K2 Na1 Nb1 O4 (I-4, No. 82) by DD-r2SCANH → calculated widest gap near the Fermi level 7.690 eV, calculated gap between filled and empty levels 7.690 eV